First-principles data

CdO₄Zn₃(100) surface in No. 121, 4.7 Å thick film / DFT (r2SCAN) / mean distance to the nearest neighbour 1.890 Å / distance between the film's outermost nuclei 4.230 Å / shortest distance between two atoms 1.819 Å
AgScY₂(110) surface in No. 123, 9.9 Å thick film / DFT (r2SCAN) / mean distance to the nearest neighbour 3.072 Å / distance between the film's outermost nuclei 7.344 Å / shortest distance between two atoms 3.012 Å
MoPd₂(110) surface in No. 63, 8.3 Å thick film / DFT (r2SCAN) / mean distance to the nearest neighbour 2.592 Å / distance between the film's outermost nuclei 6.989 Å / shortest distance between two atoms 2.513 Å
CuPd₈, (110)-oriented film, film thickness ~12 Å, {100}-oriented with respect to the parent cubic axes, Pt in place of the outermost Pd / DFT (PBEsol) / mean distance to the nearest neighbour 2.673 Å / height between the outermost atoms 9.554 Å / distance from a replaced site to the nearest atom of the rest of the film 2.663 Å
NaTbSe2 in R-3m, (11-20) surface, 8.2 Å film / DFT (PBEsol) / mean distance to the nearest neighbour 2.779 Å / distance between the film's outermost nuclei 6.321 Å / shortest distance between two atoms 2.710 Å
AgCoCu₄(110) surface in No. 99, 5.5 Å thick film / DFT (r2SCAN) / mean distance to the nearest neighbour 2.479 Å / distance between the film's outermost nuclei 4.186 Å / shortest distance between two atoms 2.395 Å
AlGeTe₃ in No. 162, 2D sheet, 2-layer-thick film / HSE06+D3 / mean distance to the nearest neighbour 2.586 Å / height between the outermost atoms 10.85 Å / mean spacing of the layers 7.326 Å
AuCo₂V₂(100) surface in No. 127, 13.6 Å thick film / DFT (PBEsol) / mean distance to the nearest neighbour 2.415 Å / distance between the film's outermost nuclei 12.09 Å / shortest distance between two atoms 2.297 Å
MoIr in P4/mmm, (101) surface, 8.9 Å film / DFT (r2SCAN) / mean distance to the nearest neighbour 2.627 Å / distance between the film's outermost nuclei 6.602 Å / shortest distance between two atoms 2.621 Å
Cu3Au-type Pt₃Zr(111) surface, 6.9 Å thick film / DFT (r2SCAN) / mean distance to the nearest neighbour 2.794 Å / distance between the film's outermost nuclei 4.575 Å / shortest distance between two atoms 2.777 Å
CdHg₂S₃(100) surface in No. 44, 10.4 Å thick film / hybrid DFT (HSE06) / mean distance to the nearest neighbour 2.504 Å / distance between the film's outermost nuclei 8.670 Å / shortest distance between two atoms 2.458 Å
As₂Ca(001) surface in No. 62, 5.2 Å thick film / DFT (r2SCAN) / mean distance to the nearest neighbour 2.646 Å / distance between the film's outermost nuclei 3.718 Å / shortest distance between two atoms 2.484 Å